Simulation summary

Compound & System & Method & Remark & Result \\
\hline
amorphous Al2O3 on amorphous In3GaZn2O8 & O vacancy with added H and F (charge +2; 1.5 Å into the amorphous Al2O3 from the interface; nearest its centre are F at 1.2 Å, Al at 1.4 Å and O at 1.7 Å) in a stack & PBEsol on HSE06 geometries & atoms' shifts narrowly missed their lab check; one small model of the interface; includes a wider rearrangement of the stack & initial-state Al 2p binding-energy shift caused by the defect (one atom 1.4 Å from the defect's centre) 0.58 eV; initial-state O 1s binding-energy shift caused by the defect (one atom 1.7 Å from the defect's centre) 0.57 eV; initial-state Al 2p binding-energy shift caused by the defect (one atom 2.0 Å from the defect's centre) 0.13 eV; initial-state O 1s binding-energy shift caused by the defect (one atom 2.1 Å from the defect's centre) 0.12 eV; initial-state O 1s binding-energy shift caused by the defect (one atom 2.2 Å from the defect's centre) 0.54 eV; initial-state O 1s binding-energy shift caused by the defect (one atom 2.8 Å from the defect's centre) 0.50 eV \\
amorphous Al2O3 on amorphous InGa3Zn2O8 & O vacancy with added 2 H (charge +4; 0.4 Å into the amorphous Al2O3 from the interface; nearest its centre are H at 2.1 Å, Ga at 2.3 Å and O at 2.4 Å) in a stack & PBEsol on HSE06 geometries & atoms' shifts narrowly missed their lab check; one small model of the interface; includes a wider rearrangement of the stack; an unsure alignment; the passivant doesn't stay bonded at the defect & initial-state Al 2p binding-energy shift caused by the defect (one atom 2.7 Å from the defect's centre) 1.48 eV; initial-state In 3d binding-energy shift caused by the defect (one atom 2.8 Å from the defect's centre) 1.21 eV; initial-state O 1s binding-energy shift caused by the defect (one atom 2.9 Å from the defect's centre) 1.11 eV; initial-state Al 2p binding-energy shift caused by the defect (one atom 2.9 Å from the defect's centre) 0.47 eV; initial-state O 1s binding-energy shift caused by the defect (one atom 3.2 Å from the defect's centre) 1.96 eV; initial-state Al 2p binding-energy shift caused by the defect (one atom 3.4 Å from the defect's centre) 1.04 eV \\
Si3N4 on the polar faces of Al0.25Ga0.75N & interstitial H (charge -1; 2.6 Å into the Al0.25Ga0.75N from the interface at the metal face (0001) of Al0.25Ga0.75N; nearest its centre are H at 0.0 Å, Al at 1.8 Å and Al at 1.8 Å) in a stack & PBEsol on HSE06 geometries & atoms' shifts narrowly missed their lab check; one small model of the interface & initial-state Al 2p binding-energy shift caused by the defect (mean over 2 atoms 1.8 Å from the defect's centre) -0.56 eV; initial-state Ga 2p binding-energy shift caused by the defect (one atom 1.9 Å from the defect's centre) -0.67 eV; initial-state N 1s binding-energy shift caused by the defect (one atom 2.3 Å from the defect's centre, the 4th highest in value of 4 sorts there) -0.77 eV; initial-state N 1s binding-energy shift caused by the defect (one atom 2.3 Å from the defect's centre, the 3rd highest in value of 4 sorts there) -0.71 eV; initial-state N 1s binding-energy shift caused by the defect (one atom 2.3 Å from the defect's centre, the 2nd highest in value of 4 sorts there) -0.55 eV; initial-state N 1s binding-energy shift caused by the defect (mean over 2 atoms 2.3 Å from the defect's centre, the highest in value of 4 sorts there) -0.48 eV \\
a-Al$_2$O$_3$ on a-InGaZnO$_4$ & O vacancy with added N (charge 0; spin moment 1 μB; 1.4 Å into the amorphous Al2O3 from the interface; nearest its centre are N at 0.0 Å, Al at 1.8 Å and Al at 1.9 Å) in a stack & PBEsol on HSE06 geometries & atoms' shifts narrowly missed their lab check; one small model of the interface & initial-state Al 2p binding-energy shift caused by the defect (one atom 3.6 Å from the defect's centre) 0.03 eV \\